formula	space group	system	theory	remark	result
Hf3Ir2Au3	P-62m	-	optB86b-vdW	doubtful	density of states within about 0.4 eV of the Fermi level 0.501 states/eV per atom
RbScS2	-	(11-20) film, about 10 Å thick	DFT (PBEsol)	-	ionization energy 4.22 eV
As₂PSr₃	P6̄2m, #189	-	MACE-MPA-0 (machine-learned potential)	-	elastic constant C44 29.56 GPa; highest zone-centre vibration of the computed cell 358.2 cm⁻¹; Poisson's ratio (Hill average) 0.250; longitudinal speed of sound in a polycrystal 4.301 km/s; transverse speed of sound in a polycrystal 2.482 km/s; elastic Debye temperature 264.0 K
FeMn₄Ta₅(110) surface	P4/mmm, #123	slab thickness = 4.3 Å	DFT (PBEsol)	doubtful	magnetic moment 0.24 μB per atom
Sc₃Se₂Te₂(110) surface	C2/m, #12	slab thickness = 11.1 Å	r2SCAN meta-GGA	-	work function 4.16 eV
S₆Se₂Sn₃Ti	R3̄m, #166	-	r2SCAN meta-GGA	-	lattice constant a 7.534 Å; lattice constant c 17.45 Å
N₂Ti₃Zr(010) surface	Amm2, #38	slab thickness = 6.9 Å	r2SCAN meta-GGA	-	density of states within about 0.2 eV of the Fermi level 0.680 states/eV per atom
Au₄GeMg₅(101) surface	P4/mmm, #123	slab thickness = 9.5 Å	r2SCAN meta-GGA	doubtful	density of states within about 0.2 eV of the Fermi level 0.264 states/eV per atom
MgPb₇S₇Se	Cm, #8	-	DFT (PBEsol)	-	volume 25.1 Å³ per atom
rhombohedral KNbO₃	R3m, #160	Cs(K), on 1 of 9 sublattice sites	HISS	-	calculated widest gap near the Fermi level 4.311 eV; calculated gap between filled and empty levels 4.311 eV
Ca2MgS3	P-3m1	Zn substituting for Mg, 1 in 4	r2SCAN meta-GGA	-	substitution energy 2.22 eV
Sc3VO6	R-3	Zr substituting for Sc, 8.33% Zr	HSE06 hybrid DFT	doubtful	calculated widest gap near the Fermi level 1.703 eV
CeNaSe₂	R3̄m, #166	-	HSE06 hybrid DFT	-	largest spin moment on one atom 0.988 μB
BaCoSi₂(100) surface	Pmmn, #59	slab thickness = 7.7 Å	DFT-LDA	-	density of states within about 0.2 eV of the Fermi level 0.864 states/eV per atom
F₅MnRb₂	P4/mmm, #123	V(Rb)×, 32 atoms/cell	r2SCAN+rVV10	doubtful	net spin moment of the cell 0.034 μB; largest spin moment on one atom 3.180 μB
PdNb2S4Se2	C2/m	Ga substituting for Pd, 1 in 5	r2SCAN+D3(BJ)	-	substitution energy 0.44 eV
Ba₆FO₅	C2/m, #12	P(O) (site 2 of 3), on 1 of 15 sublattice sites	MACE-MPA-0 (machine-learned potential)	-	substitution energy 3.96 eV
UPdSn	P63/mmc	neutral U vacancy, 36-atom cell	r2SCAN meta-GGA	-	density of states within about 0.4 eV of the Fermi level 0.765 states/eV per atom; spin polarisation near the Fermi level 56.79 %; net spin moment of the cell 32.19 μB; largest spin moment on one atom 2.567 μB
AlCoIrTi(110) surface	P4mm, #99	slab thickness = 6.4 Å	SG4	doubtful: it includes the strain energy of another functional's geometry	surface energy 2.10 J/m²
Ca₂LaNbO₆	Pc, #7	P(O) (site 6 of 6), on 1 of 24 sublattice sites	SevenNet-l3i5 (machine-learned potential)	-	substitution energy 5.83 eV
NiSc(110) surface	Pm3̄m, #221	slab thickness = 8.8 Å	r2SCAN meta-GGA	-	work function 3.51 eV
InLaO₄RbTl	P2/m, #10	-	MACE-MPA-0 (machine-learned potential)	-	volume 18.2 Å³ per atom
AuMgPdY	F4̄3m, #216	-	DFT (PBEsol)	-	formation energy -0.77 eV per atom
Ba4Co4Si3Ge	I4mm	-	SOGGA	doubtful: it includes the strain energy of another functional's geometry	formation energy -0.48 eV per atom